Q: What does LDA give for AgCuIn (I4/mmm) (remark: without LO-TO splitting)?
A: The highest phonon wavenumber at q = 0 (without LO–TO splitting) is 186 cm^-1.

Task: estimate the SevenNet-0 (machine-learned potential) result for Pd4NiAgSn2 (Pmmm) (remark: without LO-TO splitting).
Answer: highest phonon wavenumber at q = 0 (without LO–TO splitting) 167 cm^-1

Q: What does SevenNet-0 (machine-learned potential) give for K₃O₄F (I4/mmm) (remark: without LO-TO splitting)?
A: The highest phonon wavenumber at q = 0 (without LO–TO splitting) is 1199 cm^-1.

Q: What does PBEsol give for Mg3Hg4Se7 (R3m) (remark: without LO-TO splitting)?
A: The highest phonon wavenumber at q = 0 (without LO–TO splitting) is 304 cm^-1.

Q: What does r2SCAN give for Sc3Zn (Pm-3m) (remark: without LO-TO splitting)?
A: The highest phonon wavenumber at q = 0 (without LO–TO splitting) is 272 cm^-1.

Task: estimate the SOGGA result for Ag₂CdS₂ (P2₁/c) (remark: without LO-TO splitting).
Answer: highest phonon wavenumber at q = 0 (without LO–TO splitting) 321 cm^-1

Task: estimate the SevenNet-l3i5 (machine-learned potential) result for Pd₄SiGe₃ (Pmm2) (remark: without LO-TO splitting).
Answer: highest phonon wavenumber at q = 0 (without LO–TO splitting) 314 cm^-1

Q: What does PBEsol give for K₂PdH₃Cl (Amm2) (remark: without LO-TO splitting)?
A: The highest phonon wavenumber at q = 0 (without LO–TO splitting) is 1986 cm^-1.

Task: estimate the PBEsol result for Cd₃Be₂Se₄Te (Imm2) (remark: without LO-TO splitting).
Answer: highest phonon wavenumber at q = 0 (without LO–TO splitting) 491 cm^-1

Q: What does PBEsol give for RuGaH₆ (R3̄) (remark: without LO-TO splitting)?
A: The highest phonon wavenumber at q = 0 (without LO–TO splitting) is 1830 cm^-1.

Q: What does rVV10 give for C3H5AuClN (P21/m) (at 0.5 GPa) (remark: without LO-TO splitting)?
A: The highest phonon wavenumber at q = 0 (without LO–TO splitting) is 3053 cm^-1.

Q: What does PET-OMAD-S (machine-learned potential) give for Cu₂Ag₃Sn (Cmmm) (remark: doubtful: it relaxed to a cell whose proportions differ from the given one's by over 8%; without LO-TO splitting)?
A: The highest phonon wavenumber at q = 0 (without LO–TO splitting) is 180 cm^-1.

Q: What does MACE-MPA-0 (machine-learned potential) give for Zn6SSeTe4 (P3m1) (remark: without LO-TO splitting)?
A: The highest phonon wavenumber at q = 0 (without LO–TO splitting) is 269 cm^-1.

Task: estimate the PET-OMat-S (machine-learned potential) result for HgMg₃Se₃Te (P3m1) (remark: without LO-TO splitting).
Answer: highest phonon wavenumber at q = 0 (without LO–TO splitting) 277 cm^-1

Q: What does PET-OMat-S (machine-learned potential) give for Mg₂ZnAl (Amm2) (remark: without LO-TO splitting)?
A: The highest phonon wavenumber at q = 0 (without LO–TO splitting) is 285 cm^-1.

Q: What does PET-OMat-S (machine-learned potential) give for YPt₂Sn₂ (I4/mmm) (remark: without LO-TO splitting)?
A: The highest phonon wavenumber at q = 0 (without LO–TO splitting) is 213 cm^-1.

Q: What does PBEsol give for SrAu₂P₂ (I4/mmm) (remark: without LO-TO splitting)?
A: The highest phonon wavenumber at q = 0 (without LO–TO splitting) is 386 cm^-1.

Task: estimate the r2SCAN+D3(BJ) result for C₁₇H₁₃F₃O₅S (P1̄) (at 2 GPa) (remark: without LO-TO splitting).
Answer: highest phonon wavenumber at q = 0 (without LO–TO splitting) 3273 cm^-1

Q: What does PBEsol give for Ni₂Cu₄Al (R3m) (remark: without LO-TO splitting)?
A: The highest phonon wavenumber at q = 0 (without LO–TO splitting) is 356 cm^-1.

Task: estimate the PBEsol result for InBN₂ (R3m) (remark: without LO-TO splitting).
Answer: highest phonon wavenumber at q = 0 (without LO–TO splitting) 1152 cm^-1

Task: estimate the r2SCAN result for tungsten bronze K₂LaNb₅O₁₅ (-3.6% equibiaxial strain in (001)) (remark: without LO-TO splitting).
Answer: highest phonon wavenumber at q = 0 (without LO–TO splitting) 996 cm^-1

Task: estimate the HSE06 result for LiMgPdPb (F4̄3m) (remark: without LO-TO splitting).
Answer: highest phonon wavenumber at q = 0 (without LO–TO splitting) 318 cm^-1

Q: What does PBEsol give for AsGa₃N₄ (Pmm2) (remark: without LO-TO splitting)?
A: The highest phonon wavenumber at q = 0 (without LO–TO splitting) is 644 cm^-1.

Task: estimate the PBEsol result for BaZnCdGa₂ (Imm2) (remark: without LO-TO splitting).
Answer: highest phonon wavenumber at q = 0 (without LO–TO splitting) 175 cm^-1